Simulation summary

formula & space group & system & theory & result & experiment \\
\hline
CoCl2 & - & atomically thin sheet, +0.75% uniaxial strain along the shortest lattice vector & HSE03 & magnetic moment 1.00 μB per atom & - \\
CdAl2Se4 & Fd-3m, cubic & - & DFT (r2SCAN) & bulk modulus 72 GPa & CdAl2Se4 (tetragonal, chalcopyrite type, I-4): bulk modulus 52.1 GPa (Birch-Murnaghan fit) \\
fluorite-type SnO2 & - & - & vdW-DF-cx & lowest optical phonon at the zone centre (negative if imaginary) 325.6 cm⁻¹ & - \\
CdMnTe2 & Cm, monoclinic & +1.5% equibiaxial strain in (001) & DFT (PBE) & magnetic moment 0.00 μB per atom & - \\